Simulation summary

* Ba4S3O [No. 215]: HSE06 hybrid DFT E_mix (ref. BaO and BaS, both F-43m) 32.07 meV atom⁻¹
* SrCa2Ga2 [P4/mbm]: BLYP (remark: doubtful: it includes the strain energy of another functional's geometry) formation energy -0.42 eV/atom
* B1 potassium hydride: r2SCAN+D3(BJ) G_VRH 11.74 GPa, Young's modulus E in the Hill approximation 28.15 GPa, C11 36.05 GPa, C12 5.33 GPa, C44 9.80 GPa, Hill-averaged Poisson ratio 0.199
* YMo2Si2C [No. 123], neutral interstitial Y, calculated in a cell of 48 atoms: HSE06 hybrid DFT mean density of states in a window of roughly ±0.4 eV centred on EF 0.385 states/eV per atom
* Pd7SnGe2 [No. 139], (100) surface plane, 4.0 Å thick: r2SCAN+SOC (remark: doubtful: it includes the strain energy of another functional's geometry) surface energy γ 1.33 J/m2
* Nb5SiAs2 [No. 15], neutral Si-site vacancy, 32-atom supercell, elemental reference states: r2SCAN meta-GGA defect formation energy 2.93 eV
* Co3Ni [No. 221], (111) surface plane, 6.0 Å thick: DFT (PBEsol) vacuum work function 5.25 eV
* PtPd2Au [R-3m], (11-20) surface, 11.1 Å film: HSE06 hybrid DFT theoretical VBM–CBM gap 0.00 eV
* CoGa5 [I4/mcm], neutral Co vacancy, 24-atom cell, Co-rich: DFT (PBEsol) defect formation energy 1.65 eV
* Ta2WCu [No. 123], (110) surface plane, 6.9 Å thick: PET-OMat-S (machine-learned potential) surface energy γ 2.49 J/m2
* Hf2PdAl3 [P63/mmc], Sn substituting for Al, 1 in 18: r2SCAN meta-GGA a-axis length 5.320 angstrom, c 8.336 angstrom, avg. dopant–NN distance (12 neighbors) 2.904 angstrom, ΔV/V (per-atom volumes) 1.046 %
* Cr15Ge [Pm-3m]: PBEsol+DMFT largest long-lived d-shell local moment in the paramagnetic state 0.172 Bohr magnetons, highest instantaneous on-site magnetic moment of the d electrons 1.955 Bohr magnetons
* SrVO3 [P21/m], (010) surface, 7.9 Å film: DFT (PBEsol) electron affinity (EA) 2.51 eV
* Ag2HgGeSe4 [No. 121], (100) surface plane, 5.9 Å thick: HSE06 hybrid DFT VBM depth below vacuum 6.27 eV
* Ca5CoO6 [No. 12], neutral interstitial Ca, calculated in a cell of 36 atoms: SOGGA11 theoretical maximum bandgap in the neighbourhood of the Fermi energy 0.502 eV, theoretical HOMO-LUMO gap 0.034 eV
* Y5Ag [P4/mmm]: MS-PBEl mean density of states in a window of roughly ±0.4 eV centred on EF 1.480 states/eV per atom